First-principles data

According to vdW-DF2, rhombohedral LaFCl2 (R3m, No. 160) (+1.5% uniaxial strain along [1-100]) has a directionally averaged hole effective mass (harmonic mean) of 1.173 m0, a strain energy E_s of 1.090 meV atom⁻¹ and a uniaxial stress (tension positive) of 0.986 GPa.
At the r²SCAN level, monoclinic NaLiLuSbS4 (P2/m, No. 10) shows a directionally averaged hole effective mass (harmonic mean) of 0.366 m0.
According to r²SCAN+D3(BJ), monoclinic C3H3FN2O3 (P2_1/m, No. 11) (remark: doubtful) has a directionally averaged hole effective mass (harmonic mean) of 5.713 m0.
At the WC level, AgCuAl2S4 (I-42m) shows a directionally averaged hole effective mass (harmonic mean) of 0.582 m0.
At the HLE17 level, rhombohedral S (R-3) (at 1.5 GPa) shows a directionally averaged hole effective mass (harmonic mean) of 2.937 m0.
At the r²SCAN level, monoclinic In4TeS3 (P2_1, No. 4) shows a directionally averaged hole effective mass (harmonic mean) of 0.701 m0 and an E − E(Pm ordering) of 0.071 meV atom⁻¹.
At the TASK level, Pb2Zn3S2Se3 (Imm2) (remark: doubtful) shows a directionally averaged hole effective mass (harmonic mean) of 0.658 m0.
At the mBJ level, orthorhombic Li8ZrSnO8 (Amm2, No. 38) (remark: doubtful) shows a directionally averaged hole effective mass (harmonic mean) of 6.438 m0.